First-principles data

crystal & symmetry & system & method & result \\
\hline
RbC3O3 & C2/m & - & r2SCAN+rVV10 & heat of formation -1.04 eV per atom \\
yttrium copper silicide YCu4Si3 & P4/mmm & - & anisotropic Eliashberg theory in r2SCAN & superconducting transition temperature from anisotropic Eliashberg theory in r2SCAN, including any correction for spin-orbit coupling 0.0 K \\
Cu3SnP7 & P21/m & - & r2SCAN & atomic volume 17.7 Å3/atom \\
yttrium tungsten boride YWB4 & Pbam & - & AMSET without the carriers' screening of phonons (r2SCAN's bands fitted to HSE06's, with spin-orbit coupling) & polar optical phonon (POP) fraction of intrinsic hole scattering at 900 K 85 %; AMSET p-type PF_best/PF_worst at 900 K and the optimal doping for the best axis 22.5; maximum p-type power factor along the best axis at 900 K from AMSET 175.2 μW/(cm K²); p-type conductivity at p = 10¹⁹ cm⁻³ and 900 K (AMSET) 377 S/cm; hole mobility at p = 10¹⁹ cm⁻³ and 900 K (AMSET) 68 cm2/V·s \\
Y-Ag-Al compound YAgAl2 & Cmcm & - & r2SCAN, from the optical spectrum & Drude plasma frequency 3.71 eV \\
lanthanum molybdenum oxide La2MoO6 & I4_1/acd & - & HSE06, with r2SCAN's spin-orbit correction & theoretical band gap energy E_g of the photodiode material 4.00 eV \\
scandium gallium oxide Sc3GaO6 & Ia-3 & - & r2SCAN+U & theoretical lowest direct bandgap 3.29 eV \\
barium mercury oxide BaHgO2 & R-3m & temperature: 300, bands: hse06, carriers: electrons, doping: 19 & AMSET (r2SCAN's bands fitted to HSE06's, without spin-orbit coupling) & AMSET-predicted Seebeck coefficient α at 300 K for 10¹⁹ cm⁻³ electron doping -378 uV/K; maximum n-type power factor at 300 K (AMSET) 17.5 μW/(cm K²); AMSET power factor at 300 K and optimal electron doping along the most favourable axis 20.4 μW/(cm K²); thermoelectric power factor (PF) anisotropy ratio, best/worst axis, with electron doping optimised for the best axis (AMSET, T = 300 K) 1.7; peak n-type ZT at 300 K with an assumed lattice thermal conductivity 0.39 \\
yttrium magnesium sulfide Y2MgS3 & P-3m1 & - & phonons alone in r2SCAN, at 300 K & r2SCAN electron mean free path at 300 K, including any spin-orbit correction 5.5 nm; phonon-limited electrical resistivity at 300 K (r2SCAN, including any spin-orbit correction) 54.78 μΩ·cm \\
Zn2SiSe4 & I-4 & temperature: 300 & Boltzmann equation in r2SCAN+rVV10 & average lattice thermal conductivity at 300 K from the Boltzmann transport equation with r2SCAN 7.41 W/m-K; κ_lat along the lowest-conductivity axis (T = 300 K, BTE, r²SCAN) 6.32 W/m-K; ratio of largest to smallest principal lattice thermal conductivity at 300 K from the phonon Boltzmann equation at the r²SCAN level 1.26; ⟨Γ/ω⟩ (phonon BTE, r2SCAN, 300 K) 0.83 %; proportion of κ_L due to wave-like phonon tunnelling at 300 K (Boltzmann equation, r2SCAN) 0.88 % \\
RbCO2N4(232) surface & P-1 & - & r2SCAN & specific surface energy 0.13 J m-2 \\
Y2TiAl3 & R-3m & - & r2SCAN & net spin moment 0.00 μB/atom \\
Sc2AgSi2 & P4/mbm & - & r2SCAN+rVV10 & K_0 107 GPa \\
BeB2C2 & Pmmn & temperature: 300, grain: 20, mass of: Be, mass: 40.0 & Boltzmann equation in r2SCAN, with Be's mass set to 40 & share of κ_lat due to interband phonon tunnelling at 300 K (r2SCAN, Boltzmann equation, mass substitution on one element) 1.19 %; four-phonon contribution to the total scattering rate of heat-carrying phonons at 300 K with one element's mass modified (BTE, r2SCAN) 3.5 %; Λ_50 at 300 K (phonon BTE, r2SCAN, mass of one element changed) 28.8 nm; a-axis lattice thermal conductivity κ_lat at 300 K with mass substitution on one element (r2SCAN, phonon BTE) 64.46 W/m-K; r2SCAN lattice thermal conductivity κ_lat in the b direction at 300 K from the Boltzmann transport equation with one element's mass altered 32.13 W/m-K; c-axis lattice thermal conductivity at 300 K from the Boltzmann transport equation in r2SCAN with the atomic mass of one element altered 60.49 W/m-K \\
Ti3PN & Cmcm & - & r2SCAN with the coupling to phonons & electronic heat capacity coefficient calculated with r2SCAN, after any correction for spin-orbit interaction 5.83 mJ/(mol K²) \\
La3BiO2 & I4/mmm & (105) surface & r2SCAN & E_vac − E_F 2.68 eV \\
LaZrTa3O11 & C2 & - & r2SCAN & K_0 173 GPa \\
C4N4Te & P2_12_12_1 & - & the Bethe-Salpeter equation (on r2SCAN's bands) & BSE-calculated electron–hole binding energy of the lowest-lying spin-singlet exciton 1.010 eV; first bright exciton energy above S_1 347 meV; energy of the first non-dark singlet exciton relative to the lowest singlet 47 meV; first bright exciton's total oscillator strength 0.36 per nm³; lowest bright exciton oscillator strength for optimally polarised light 1.1 per nm³; energy of the lowest singlet exciton relative to the lowest triplet 969.1 meV \\
ZrSi2O6 & C2/c & - & HSE06 & theoretical band gap 6.87 eV \\
lithium calcium ruthenium oxide LiCa3RuO6 & R-3c & - & HSE06 & birefringence Δn (λ = 193 nm, HSE06 bands) 0.096; 193 nm refractive index calculated with the HSE06 hybrid functional 2.40 \\
Ta2SiC & P63/mmc & - & r2SCAN & net spin moment 0.00 μB/atom \\
half-Heusler CoZrSb & - & - & AMSET without the carriers' screening of phonons (r2SCAN's bands fitted to HSE06's, with spin-orbit coupling) & p-type carrier mobility at 600 K computed with AMSET 19 cm2/V·s; maximum p-type power factor at 600 K from AMSET 88.4 μW/(cm K²); AMSET-predicted Seebeck coefficient α at n_h = 10¹⁹ cm⁻³ and T = 600 K 575 uV/K; peak p-type ZT at 600 K with an assumed lattice thermal conductivity 1.98; hole mobility μ_h at 600 K along the second-highest-mobility axis (AMSET) 19 cm2/V·s; polar optical phonon scattering rate of holes in the pure crystal at 600 K 77.3 per ps \\
Sc5Pt2Sb & I4/mcm & (001) surface & r2SCAN & specific surface energy 0.97 J m-2 \\
Ca2IrPdP2 & Pmc21 & - & the Boltzmann equation for a metal (on r2SCAN's electron-phonon coupling, with PBEsol's spin-orbit correction) & r2SCAN electron mean free path at 300 K, including any spin-orbit correction 2.3 nm; phonon-limited electrical resistivity at 300 K (r2SCAN, including any spin-orbit correction) 128.21 μΩ·cm; line resistivity at 8 nm linewidth and 300 K (square cross-section, r2SCAN with any spin-orbit coupling correction) 98.0 μΩ·cm; r2SCAN Drude scattering time τ of electrons at 300 K, including any SOC correction 6.7 fs; ratio of worst-direction to best-direction resistivity in r2SCAN, after any SOC correction 2.42; lowest principal value of ρ_e-ph at 300 K from r2SCAN with any correction for spin-orbit interaction 81.31 μΩ·cm \\